Simulation summary

Ru3Si on amorphous ZrO2
functional: DFT (r2SCAN)
remark: a learned potential made the glass; this method failed a lab check: effective work function on HfO₂
gate electrode EWF: 4.412 eV

crystalline Hf3Nb on amorphous ZrO2 with 4.5 O/nm² between them
functional: DFT (r2SCAN)
remark: a learned potential made the glass; this method failed its lab check
gate electrode EWF: 3.492 eV

OsPt/a-HfO₂ interface
functional: DFT (r2SCAN)
remark: a learned potential made the glass; this method failed a lab check: effective work function on HfO₂
gate electrode EWF: 4.848 eV

CoIr/a-SiO₂ interface
functional: DFT (r2SCAN)
remark: a learned potential made the glass
gate electrode EWF: 4.775 eV
Φm,vac (separated metal slab): 4.953 eV
rigid work of separation: 0.878 J/m2

crystalline Mo₃TaN₄/a-HfO₂ interface
functional: DFT (r2SCAN)
remark: a learned potential made the glass; this method failed its lab check
gate electrode EWF: 4.017 eV

crystalline Re3W on amorphous ZrO2
functional: DFT (r2SCAN)
remark: a learned potential made the glass; this method failed its lab check
gate electrode EWF: 4.095 eV

Be/a-HfSiO₄ interface
functional: DFT (r2SCAN)
remark: a learned potential made the glass; this method failed a lab check: effective work function on HfO₂
gate electrode EWF: 3.925 eV

Ta₃Fe/a-Al₂O₃ interface
functional: DFT (r2SCAN)
remark: a learned potential made the glass; this method failed a lab check: effective work function on HfO₂
gate electrode EWF: 4.013 eV